Simulation summary

Compound	Symmetry	Functional	Remark	Result
BSi2P	I-42d	AM05	without LO-TO splitting	highest phonon wavenumber at q = 0 (without LO–TO splitting) 766 cm-1
BeCdSnSiP4	I-4	LDA	doubtful: it includes the strain energy of another functional's geometry	mixing enthalpy with respect to I-4 BeCdSn2P4 and I-4 BeCdSi2P4 29.08 meV per atom